Computed values

- rhombohedral Cu3TeS3F [R3m], neutral interstitial copper (Cu_i), 32-atom supercell, elemental reference states: HSE06 hybrid DFT (remark: doubtful: it includes the strain energy of another functional's geometry) formation enthalpy 1.67 eV
- orthorhombic MnGaIn [Amm2]: r2SCAN meta-GGA density of states within about 0.4 eV of the Fermi energy 0.492 states/eV per atom, spin polarization around the Fermi energy -21.15 %, maximum spin magnetic moment on a single atom 3.502 μ_B
- trigonal In2AlN3 [P3m1], neutral nitrogen vacancy (V_N) (site 4 of 6), 36-atom supercell, elemental reference states: DFT (PBEsol) formation enthalpy 2.09 eV
- trigonal HfTi4S4Se6 [P3m1]: r2SCAN+D3(BJ) heat of formation -1.44 eV/atom
- monoclinic RhTeBr [P2_1/m], nanosheet, 1L: HSE06+D3 cleavage energy 0.26 J m-2
- BaSr2Au6, (10-10)-cut slab, ~7 Å thick ({11-20} of the parent hexagonal lattice): DFT (PBEsol) electron work function 3.56 eV
- (001) tetragonal ZrCrB surface [P4/nmm], t_film = 20.1 Å: r2SCAN meta-GGA mean nearest-neighbor separation 2.341 angstrom, distance between the top and bottom atomic planes of the slab 18.24 angstrom, separation of the closest pair of atoms 2.224 angstrom
- tetragonal Nb6NiCu [I4/mmm]: SevenNet-l3i5 (machine-learned potential) (remark: doubtful: it relaxed to a cell whose proportions differ from the given one's by over 8%) heat of formation 0.01 eV/atom
- (010) monoclinic Mg2CdZnO4 surface [Cm], t_film = 8.3 Å: DFT-LDA calculated smallest direct gap 1.657 eV
- (110) cubic Rb2NaNiF6 surface [Fm-3m], t_film = 11.8 Å: r2SCAN+rVV10 (remark: doubtful: it includes the strain energy of another functional's geometry) surface energy 0.30 J m-2
- cubic TiNiSb [F-43m], platinum substituting for nickel (Pt_Ni), 1 of 8 replaced: DFT-LDA (remark: doubtful: it includes the strain energy of another functional's geometry) ΔE_sub -0.16 eV
- Ta5Mo3 [P4/mmm], (110) surface, 11.4 Å film: r2SCAN meta-GGA density of states within about 0.2 eV of the Fermi energy 0.729 states/eV per atom
- (010) monoclinic Mg2Cd2HgS5 surface [Cm], t_film = 6.1 Å: r2SCAN meta-GGA EA 3.73 eV
- monoclinic MgCu2In2S5 [Cm]: r2SCAN meta-GGA separation of the closest pair of atoms 2.298 angstrom
- tetragonal Sr2Pd5P2 [P4/mmm]: rev-vdW-DF2 density of states within about 0.4 eV of the Fermi energy 0.384 states/eV per atom
- triclinic Zn12Sb5As3O24 [P1]: optB86b-vdW (remark: doubtful: it includes the strain energy of another functional's geometry) enthalpy of mixing ΔH_mix from the P21/c end members Zn3As2O6 and Zn3Sb2O6 2.827 meV atom⁻¹